Calculated properties

r2SCAN on r2SCAN+rVV10 geometries predicts that the reaction Si-O + NH3 → Si-NH2 + H-O of one molecule with one Si-O bond in densified SiO$_{2}$ glass (at one 1.62 Å bond picked as typical, with the attacked Si bonded to 4 O, and the leaving O to 2 Si at an angle of 137° to the bond) (remark: barely checked against measurements; the glass is a bond-switching model; other bonds change too; probably about 0.2 eV too low, to judge by coupled cluster on molecules; includes the molecule's move from another atom, where it may react more easily; the attacked bond doesn't fully break) has an activation energy relative to the molecule's lowest-energy state next to the bond of 2.36 eV.

r2SCAN ΔSCF on r2SCAN+rVV10 geometries predicts that a Cl atom (bonded to Hf of the surface; accepting an H bond from O) of reacted AlCl3 (split into AlCl2 (on Hf and O) and Cl (on Hf)) on surface-hydroxylated m-HfO$_{2}$(001) (7.6 OH_br/nm²) (coverage 0.95 per nm²) (remark: not checked against measurements; other products may be lower) has a Cl 2p3/2 BE shift (reference: Cl attached to Al in AlCl$_{3}$ vapor) of -3.77 eV, a Cl 2p3/2 BE shift, initial-state part (reference: Cl bonded to Al in gas-phase AlCl$_{3}$) of -2.13 eV and a final-state contribution to the Cl 2p3/2 core-level shift relative to Cl bonded to Al in gas-phase AlCl$_{3}$ of -1.64 eV.

ωB97M-V//ωB97X-D3(BJ) gives the ligand-exchange pathway from VOCl$_{3}$ + SiH$_{2}$Cl$_{2}$ to VH(O)Cl$_{2}$ + SiHCl$_{3}$ in the gas phase (remark: not checked against measurements) a molar reaction enthalpy Δ$_{r}$H at T = 298 K of 24.4 kJ/mol, a Gibbs free energy of reaction at 100 °C and 1 bar of 20.5 kJ/mol, a Gibbs free energy of reaction at 200 °C and 1 bar of 19.4 kJ/mol, a Gibbs free energy of reaction at 300 °C and 1 bar of 18.3 kJ/mol and a Gibbs free energy of reaction at 400 °C and 1 bar of 17.1 kJ/mol.

r2SCAN ΔSCF on r2SCAN+rVV10 geometries gives a surface Ga atom (bonded to 5 O; 1.7 Å below the adsorbate-free surface's top heavy atom) beside reacted AlMe3 (split into C2H6Al (on Ga and O) and CH3 (on Ga)) on bare (010)-oriented β-Ga$_{2}$O$_{3}$ surface (coverage 0.73 per nm²) (remark: its lab check passed, but had no case like this; the surface is metastable, as it has a lower form; other products may be lower) a Ga 2p3/2 CLS relative to the substrate component of 0.45 eV, a Ga 2p3/2 initial-state shift vs. the substrate line of 0.49 eV and a final-state contribution to the Ga 2p3/2 core-level shift relative to the substrate peak of -0.04 eV.

rev-vdW-DF2 on r2SCAN+rVV10 geometries predicts that the reaction Ga-O + H2O → Ga-OH + H-O of one molecule with one Ga-O bond in InGaZnO$_{4}$ (amorphous) (at one 1.84 Å bond picked as typical, with the attacked Ga bonded to 4 O, and the leaving O to 2 Ga and 1 Zn at angles of 118° and 122° to the bond) (remark: barely checked against measurements; a learned potential made the glass; other bonds change too; probably about 0.2 eV too low, to judge by coupled cluster on molecules; the search is unsure in glasses with a metal; includes the molecule's move from another atom, where it may react more easily; the attacked bond doesn't fully break) has an activation energy relative to the molecule's lowest-energy state next to the bond of 0.18 eV.

r2SCAN+rVV10 predicts that the reaction Sn(acnac)2* + F* + Hacnac(g) → Sn(acnac)3* + HF(g) (acnac = 4-iminopent-2-en-2-olate) at a top Sn atom (originally bonded to 5 O and 1 F) on rutile SnO$_{2}$(110) fluorinated to a coverage of 9.3 F atoms/nm² (1.29 nm² cell) (remark: not checked against measurements; a state may be metastable; crowded by its periodic images; sensitive to the slab's thickness) has a ligand uptake energy (negative = exothermic) of 0.78 eV.

r²SCAN gives Y on Au's site in Au [Fm-3m] an Y Bader charge of 1.84 e, a local magnetic moment on Y of 0 μ_B, a defect relaxation volume of 8.6 Å3 and a minimum Y-Au distance of 2.96 Å.

HSE06 on r2SCAN geometries predicts that an In atom (neighbours O at 2.14, 2.14, 2.15, 2.15 and 2.19 Å; nearest metal Ga at 3.02 Å; 7.16 Å from the defect) at an O vacancy holding one H (charge 0; as H on metal; the missing O was bonded to 1 In and 2 Ga; nearest metals Ga at 1.8 Å, In at 2.1 Å, Ga at 2.8 Å, In at 3.5 Å and Ga at 3.7 Å) in indium gallium oxide (amorphous, 1 In per 1 Ga) (remark: not checked against measurements; a learned potential made the glass; it may ionize in a larger cell; this method's Ga and In couplings were 30 to 70% too small in two measured radicals; the isotropic part lacks core polarization; this form is never the stable one in HSE06) has an A$_{iso}$(¹¹⁵In) of 80.0 MHz, a principal ¹¹⁵In hyperfine coupling constant of least magnitude of 78.0 MHz, a second-strongest principal hyperfine coupling to the indium-115 nucleus of 78.0 MHz and a principal hyperfine parameter A$_{ii}$ of ¹¹⁵In (largest in magnitude) of 83.0 MHz.

binary-encounter-Bethe (BEB) theory on G0W0 levels//ωB97X-D3(BJ) predicts that gaseous InCl3(NCMe) (name: (acetonitrile)trichloroindium) (remark: not checked against measurements) has a peak position of the electron-impact ionization cross section of 72 eV.

r2SCAN with semicore states predicts that an O atom (bonded to 4 Zn at 1.90 to 2.32 Å) in amorphous Ga-Zn oxide (Ga:Zn = 1:5) (defect-free, quenched sample 3) (remark: such values missed their lab check; a learned potential made the glass) has a C_Q(¹⁷O) of 2.83 MHz.

harmonic transition-state theory on r2SCAN+rVV10//rev-vdW-DF2 gives the reaction SiCl$_{4}$* → SiCl$_{3}$* + Cl* on Ni-terminated δ-Ni$_{2}$Si(100) (axes b < a < c) precovered with 5.7 CO per nm² (1.05 nm² cell) (remark: the same calculation in rev-vdW-DF2 missed its lab check on clean surfaces' barriers; the layer rearranges into a higher form than its reference, and a lower one may exist; may be too fast, as any rise to the separated fragments isn't counted) a log10 of the rate constant of the forward reaction in s⁻¹ at 200 °C of 4.8, a log10 of the rate constant of the forward reaction in s⁻¹ at 300 °C of 6.0 and a log10 of the rate constant of the forward reaction in s⁻¹ at 400 °C of 6.8.

PBEsol on rescaled r2SCAN geometries predicts that a self-supporting film (orientation (11$\bar{2}$0), thickness 0.68 nm) of Ru [P6$_{3}$/mmc] (5 atomic layers, with 5 H atoms/nm² adsorbed in an ordered layer on the top face, 300 K, current along [1-100]) (remark: not checked against measurements; functionals differ widely on its moments) has a ballistic-limit G/W (chemical potential shift Δμ = -0.2 eV) of 6.45 G₀/nm, a ballistic-limit G/W (chemical potential shift Δμ = -0.1 eV) of 7.25 G₀/nm, a ballistic-limit G/W (chemical potential shift Δμ = +0.1 eV) of 6.46 G₀/nm and a ballistic-limit G/W (chemical potential shift Δμ = +0.2 eV) of 6.36 G₀/nm.